Computed values

Task: estimate the HISS result for germanium dangling bond with two Ge neighbors and one O neighbor, near the interface between Ge(001) and Al$_2$O$_3$ (0.9 Å into the Ge from interface 1, the upper (001) face of Ge against Al2O3, total charge 0, reaction: Ge• + HF → Ge-F + H) (remark: one path at one site in one model; the released atom ends up bonded, not free; the products have a lower arrangement; not checked against measurements).
Answer: final-state energy, E$_{FS}$, with the bare neutral dangling bond and HF in the gas phase as the energy zero -0.47 eV